{"compound": "single Li adatom on a free-standing pristine 1H-WSe2 monolayer", "system": "at the relaxed adatom position", "method": "r2SCAN+rVV10", "remark": "this method missed its lab check", "distance from the sheet's mid-plane [Å]": 3.16}